Computed values

At the r2SCAN level, Ra2LuSbO6 (space group Fm-3m) shows a mass per unit volume of 9.28 g/cm³ and a cohesive energy of 5.56 eV per atom. At the r2SCAN level, WCuBa₂O₆ (space group No. 139) shows a mass per unit volume of 7.61 g/cm³, an energy relative to competing phases of 10 meV per atom and a cohesive energy of 5.80 eV per atom. At the r2SCAN level, Co₃LaB₂ (space group No. 191) shows a mass per unit volume of 8.23 g/cm³, an energy relative to competing phases of 96 meV per atom, a cohesive energy of 5.35 eV per atom and a density of states at the Fermi level of 0.34 per eV per atom. At the r²SCAN+rVV10 level, Ga₄CsAs₃S₂ (space group No. 115) shows a mass per unit volume of 4.85 g/cm³ and a cohesive energy of 3.55 eV per atom.